DFT results

## SiC [F-43m], Bi_Si at the (111) intrinsic stacking fault, charge +1
r²SCAN (VASP) results
Bader charge of Bi at the site nearest the fault plane: 1.4 e
closest bismuth–carbon contact at the position nearest the plane of the fault: 2.139 Å
Bi off-site displacement (site nearest the fault plane): 0.02 Å
Bader charge on Bi in the bulk-like region far from the fault: 1.3 e
d_min(Bi–C) far from the fault: 2.138 Å
Bi off-site displacement (far from the fault plane): 0.00 Å

## GaP [F-43m], Bi_P at the (111) intrinsic stacking fault, charge 0
r²SCAN (VASP) results
Bader charge of Bi at the site nearest the fault plane: -0.4 e
closest bismuth–gallium contact at the position nearest the plane of the fault: 2.609 Å
Bi off-site displacement (site nearest the fault plane): 0.02 Å
Bader charge on Bi in the bulk-like region far from the fault: -0.4 e
d_min(Bi–Ga) far from the fault: 2.603 Å
Bi off-site displacement (far from the fault plane): 0.00 Å

## an extra Bi atom in fluorosilicate glass (SiOF) with 7% F, charge +1, mean over cells' lowest sites
r²SCAN results
remark: the glass is a bond-switching model
net atomic charge of Bi from Bader analysis: 0.89 e
spin moment of the whole cell (N↑ − N↓): 2 Bohr magnetons

## InN [P63mc], Bi on N's site at the inversion domain boundary of the type IDB* on (10-10), charge 0
r²SCAN results
Bader charge of Bi at the site nearest the fault plane: -0.76 e
nearest-neighbor distance of Bi on the site nearest the fault plane: 2.651 Å
Bader charge on Bi in the bulk-like region far from the fault: -0.72 e
dNN(Bi) far from the fault: 2.663 Å
relaxation volume at a bulk-like site far from the fault plane: 28.0 Å³

## Rh [Fm-3m], Bi on Rh's site at the coherent twin boundary on (111)
r²SCAN results
Bader charge of Bi at the site nearest the fault plane: 0.67 e
nearest-neighbor distance of Bi on the site nearest the fault plane: 2.75 Å
Bader charge on Bi in the bulk-like region far from the fault: 0.68 e
dNN(Bi) far from the fault: 2.747 Å
relaxation volume at a bulk-like site far from the fault plane: 8.9 Å³

## one Bi atom on a free-standing octahedral (1T) PtS2 monolayer missing one S atom from its upper face, where it lands from below
r²SCAN+rVV10 results
net atomic charge of Bi from Bader analysis: 0.95 e
Hirshfeld spin moment of Bi: 0.47 Bohr magnetons
spin moment of the whole cell (N↑ − N↓): 1 Bohr magnetons
nearest-neighbour Bi–S distance: 2.51 Å
nearest-neighbour Bi–Pt distance: 2.75 Å

## one bismuth atom on a free-standing, defect-free hexagonal BN monolayer, where it lands
r²SCAN+rVV10 results
net atomic charge of Bi from Bader analysis: 0.03 e
Hirshfeld spin moment of Bi: 2.82 Bohr magnetons
spin moment of the whole cell (N↑ − N↓): 3 Bohr magnetons
nearest-neighbour Bi–N distance: 3.54 Å
nearest-neighbour Bi–B distance: 3.77 Å

## single interstitial Bi atom in a-Si3N4, charge +1, mean over cells
r²SCAN results
remark: a learned potential made the glass
QTAIM charge of Bi at the transition state of migration: 1.06 e
net spin moment at the migration saddle point: 0 Bohr magnetons
distance from Bi to its nearest atom at the transition state of migration: 2.14 Å
deformation energy of the glass at the diffusion transition state: 7.08 eV

## Bi adatom on free-standing 1L 1H-MoSe2 with one V_Mo point defect, where it lands
r²SCAN+rVV10 results
net atomic charge of Bi from Bader analysis: 0.88 e
Hirshfeld spin moment of Bi: 0.06 Bohr magnetons
spin moment of the whole cell (N↑ − N↓): 3 Bohr magnetons
nearest-neighbour Bi–Se distance: 2.62 Å

## AlN [P63mc], substitutional Bi solute on the N site at the (0001) growth fault (I1), charge 0
r²SCAN results
Bader charge of Bi at the site nearest the fault plane: -2.12 e
nearest-neighbor distance of Bi on the site nearest the fault plane: 2.394 Å
Bader charge on Bi in the bulk-like region far from the fault: -2.13 e
dNN(Bi) far from the fault: 2.392 Å
relaxation volume at a bulk-like site far from the fault plane: 26.1 Å³

## C [Fd-3m], Bi substituting for C at the (111) coherent twin boundary, charge +1
r²SCAN results
Bader charge of Bi at the site nearest the fault plane: 1.66 e
nearest-neighbor distance of Bi on the site nearest the fault plane: 1.926 Å
Bader charge on Bi in the bulk-like region far from the fault: 1.68 e
dNN(Bi) far from the fault: 1.923 Å

## GaN [P63mc], bismuth on a nitrogen site at an I2-type (0001) stacking fault, charge 0
r²SCAN results
Bader charge of Bi at the site nearest the fault plane: -0.72 e
nearest-neighbor distance of Bi on the site nearest the fault plane: 2.405 Å
Bader charge on Bi in the bulk-like region far from the fault: -0.75 e
dNN(Bi) far from the fault: 2.411 Å
relaxation volume at a bulk-like site far from the fault plane: 26.6 Å³

## an extra Bi atom in organosilicate glass (SiCOH) with CH2 as a quarter of its bridges, charge +3, mean over cells' lowest sites
r²SCAN results
remark: the glass is a bond-switching model
net atomic charge of Bi from Bader analysis: 1.96 e
spin moment of the whole cell (N↑ − N↓): 0 Bohr magnetons

## Ge [Fd-3m], Bi_Ge at the ESF on the (111) plane, charge 0, with its carrier, as in a heavily doped crystal
r²SCAN (VASP) results
Bader charge of Bi at the site nearest the fault plane: 0.1 e
closest bismuth–germanium contact at the position nearest the plane of the fault: 2.691 Å
Bi off-site displacement (site nearest the fault plane): 0.00 Å
Bader charge on Bi in the bulk-like region far from the fault: 0.1 e
d_min(Bi–Ge) far from the fault: 2.699 Å
Bi off-site displacement (far from the fault plane): 0.00 Å

## one Bi atom on free-standing monolayer 1T-HfSe2 with one Se vacancy in the upper face, where it lands from below
r²SCAN+rVV10 results
net atomic charge of Bi from Bader analysis: 0.28 e
nearest-neighbour Bi–Se distance: 2.65 Å
nearest-neighbour Bi–Hf distance: 3.12 Å

## one Bi adatom on free-standing 1L 1H-MoS2 with one substitutional Nb (Nb_Mo), where it lands
r²SCAN+rVV10 results
net atomic charge of Bi from Bader analysis: 0.59 e
Hirshfeld spin moment of Bi: 1.74 Bohr magnetons
spin moment of the whole cell (N↑ − N↓): 2 Bohr magnetons
nearest-neighbour Bi–S distance: 2.55 Å

## Si [Fd-3m], Bi substituting for Si at the (111) coherent twin boundary, charge +1
r²SCAN (VASP) results
Bader charge of Bi at the site nearest the fault plane: -0.3 e
closest bismuth–silicon contact at the position nearest the plane of the fault: 2.622 Å
Bi off-site displacement (site nearest the fault plane): 0.01 Å
Bader charge on Bi in the bulk-like region far from the fault: -0.3 e
d_min(Bi–Si) far from the fault: 2.620 Å
Bi off-site displacement (far from the fault plane): 0.00 Å